DFT results

Crystal & Symmetry & Method & Remark & Energy of mixing from PbIn2O4 and PbGa2O4 in the Fd-3m structure [meV/atom] \\
\hline
rhombohedral Ga$_{3}$InPb$_{2}$O$_{8}$ & R$\bar{3}$m & LDA & doubtful: it includes the strain energy of another functional's geometry & -11.16 \\
orthorhombic GaInPbO$_{4}$ & Imma & SCAN & doubtful: it includes the strain energy of another functional's geometry & -21.01 \\